{"compound": "bare Co(0001) versus amorphous SiO2 with 4.1 OH per nm²", "system": "initial uptake of bis(cyclopentadienyl)dihydridomolybdenum with no inhibitor, precursor at 10 Pa", "method": "transition-state theory on rev-vdW-DF2//r2SCAN+rVV10 (no better than guessing on published processes)", "remark": "this method missed its lab check on sticking probabilities; first steps on ideal surfaces, not a film's selectivity; one patch of a glass that a learned potential made; the slab has a lower form; this approach missed its lab check on selectivity; uptake on Co(0001) may be too high; uptake on SiO2 may be too high", "log10(R_Co(0001)/R_SiO2) for uptake at 350 °C": 6.5}